DFT results

a-InGaZnO (In:Ga:Zn = 1:3:6), Zn atom (with a share of the trapped electrons; neighbours O at 1.94, 1.99 and 2.01 Å; nearest metal In at 2.61 Å; 2.53 Å from the defect) at an O vacancy holding one H (charge -1; as H on metal; the missing O was bonded to 1 Ga and 2 Zn; nearest metals Ga at 1.8 Å, Zn at 1.9 Å, Zn at 2.5 Å, Ga at 2.9 Å and Zn at 3.4 Å); HSE06 ΔSCF on r2SCAN geometries (remark: not checked against measurements; a learned potential made the glass; it may ionize in a larger cell; metals trap two of the electrons, and in HSE06 such forms are almost never as stable as charge +1; without the cell's charged background, about 0.2 eV higher per unit of positive charge); ΔE<sub>B</sub>(Zn 2p) with respect to the pristine-film Zn average: -0.33 eV
a-InGaZnO (In:Ga:Zn = 4:2:3), nearest metal to an H on metal at interstitial H (charge -1); LAK ΔSCF on r2SCAN geometries (remark: not checked against measurements; a learned potential made the glass; without the cell's charged background, about 0.2 eV higher per unit of positive charge; some sites include a lasting rearrangement of the glass; most sites probably have a lower form); ΔE<sub>B</sub>(Zn 2p) relative to the Zn average in the defect-free film (minimum of 8 Zn sites): -0.39 eV; Zn 2p BE shift vs. the defect-free film's Zn mean (highest of 8 sites occupied by Zn): 0.15 eV; site-averaged zinc 2p core-electron binding energy shift (ΔCEBE) for the 5 sites bonded to 3 oxygen and 1 hydrogen atoms, relative to the zinc mean in the defect-free film: 0.09 eV
a-InGaZnO<sub>4</sub> cooled at a rate of 3 × 10¹² K/s, Zn atom (neighbours O at 1.92, 1.99, 2.04 and 2.16 Å; nearest metal In at 2.80 Å), pristine, quenched model 6; r2SCAN ΔSCF (remark: not checked against measurements; a learned potential made the glass); ΔE<sub>B</sub>(Zn 2p) with respect to the pristine-film Zn average: 0.22 eV
amorphous In-Ga-Zn oxide (In:Ga:Zn = 10:1:1), Zn atom (neighbours O at 1.91, 2.02, 2.06, 2.17 and 2.30 Å; nearest metal In at 3.16 Å), defect-free, quenched sample 5; LAK ΔSCF on r2SCAN geometries (remark: not checked against measurements; a learned potential made the glass); ΔE<sub>B</sub>(Zn 2p) with respect to the pristine-film Zn average: -0.23 eV
indium zinc oxide (amorphous, 2 In per 1 Zn), Zn atom (with a share of the trapped electrons; neighbours O at 1.90, 2.07 and 2.13 Å; nearest metal In at 2.56 Å; 3.78 Å from the defect) at interstitial H (charge -1; as a hydroxyl; nearest metals Zn at 2.5 Å, Zn at 2.7 Å, In at 2.7 Å, In at 3.0 Å and In at 3.0 Å); LAK ΔSCF on r2SCAN geometries (remark: not checked against measurements; a learned potential made the glass; the structure isn't a minimum in HSE06; it may ionize in a larger cell; metals trap two of the electrons, and in HSE06 such forms are almost never as stable as charge +1; includes a lasting rearrangement of the glass; without the cell's charged background, about 0.2 eV higher per unit of positive charge); ΔE<sub>B</sub>(Zn 2p) with respect to the pristine-film Zn average: -0.12 eV
indium zinc oxide (amorphous, 1 In per 3 Zn), Zn atom (neighbours O at 1.87, 1.87 and 1.90 Å; nearest metal Zn at 2.74 Å; 3.6 Å from the defect) at interstitial H (charge +1; as a hydroxyl; nearest metals Zn at 2.4 Å, Zn at 2.5 Å, In at 2.6 Å, In at 2.9 Å and Zn at 2.9 Å); r2SCAN ΔSCF (remark: not checked against measurements; a learned potential made the glass; includes a lasting rearrangement of the glass; without the cell's charged background, about 0.2 eV higher per unit of positive charge); ΔE<sub>B</sub>(Zn 2p) with respect to the pristine-film Zn average: 0.46 eV
indium zinc oxide (amorphous, 1 In per 5 Zn), Zn atom (neighbours O at 1.87, 1.89 and 1.89 Å; nearest metal Zn at 2.86 Å; 2.53 Å from the defect) at an O vacancy (charge +2; the missing O was bonded to 1 In and 3 Zn; nearest metals Zn at 2.4 Å, Zn at 2.5 Å, Zn at 2.7 Å, Zn at 3.1 Å and In at 3.1 Å); r2SCAN ΔSCF (remark: not checked against measurements; a learned potential made the glass; includes a lasting rearrangement of the glass; without the cell's charged background, about 0.2 eV higher per unit of positive charge); ΔE<sub>B</sub>(Zn 2p) with respect to the pristine-film Zn average: 0.87 eV
a-InGaZnO (In:Ga:Zn = 3:1:1), nearest metal to an H on metal at an O vacancy holding two H (charge 0); r2SCAN ΔSCF (remark: not checked against measurements; a learned potential made the glass; some sites aren't minima in HSE06; some sites include a lasting rearrangement of the glass); Zn 2p core-level shift (CLS) averaged over 7 Zn sites and referenced to the mean Zn binding energy in the defect-free film: 0.09 eV; ΔE<sub>B</sub>(Zn 2p) relative to the Zn average in the defect-free film (minimum of 7 Zn sites): -0.21 eV; Zn 2p BE shift vs. the defect-free film's Zn mean (highest of 7 sites occupied by Zn): 0.50 eV; intersite spread in the chemical shift of the Zn 2p photoelectron binding energy (1σ, restricted to the 7 sites where that atom is Zn): 0.23 eV
non-crystalline Al<sub>2</sub>O<sub>3</sub> layer over a non-crystalline InGaZn<sub>4</sub>O<sub>7</sub> underlayer, Zn atom (bonded to 3 O at 1.97 to 2.11 Å and 1 N at 2.05 Å; bonded to the added N; 0.4 Å into the amorphous InGaZn4O7 from the interface) at an O vacancy with 2 N in place of 2 O beside it (charge +3; spin moment 1 μB; 0.8 Å into the amorphous Al2O3 from the interface) in a stack; r2SCAN ΔSCF on HSE06 geometries (remark: atoms' shifts narrowly missed their lab check; one small model of the interface; the mean of any spin-split line; includes a wider rearrangement of the stack; atoms move off their sites); Zn 2p core-electron binding energy shift (ΔCEBE), zeroed at the interior average of the amorphous InGaZn<sub>4</sub>O<sub>7</sub> film without the defect: 1.06 eV
indium zinc oxide (amorphous, 5 In per 1 Zn), Zn atom (neighbours O at 1.91, 1.93, 1.93 and 2.04 Å; nearest metal In at 2.76 Å), pristine, quenched model 4; HSE06 ΔSCF on r2SCAN geometries (remark: not checked against measurements; a learned potential made the glass); ΔE<sub>B</sub>(Zn 2p) with respect to the pristine-film Zn average: -0.02 eV
β-Ga2O3 (space group C2/m), Ge on Ga's site next to Zn on Ga's site, charge 0, on the Ga site with 4 O at 1.84 to 1.87 Å, atom: Zn with 4 O at 1.90 to 1.97 Å, part of the defect; HSE06 ΔSCF on r2SCAN geometries (remark: such values missed their lab check, which had only other elements); Zn 2p core-level binding energy shift relative to substitutional Zn on the Ga site in charge state -1: 0.55 eV
a-InGaZnO (In:Ga:Zn = 1:4:1), Zn atom (neighbours O at 1.89, 1.89, 1.97 and 2.09 Å; nearest metal Zn at 2.74 Å), pristine, quenched model 8; r2SCAN ΔSCF (remark: not checked against measurements; a learned potential made the glass); ΔE<sub>B</sub>(Zn 2p) with respect to the pristine-film Zn average: -0.25 eV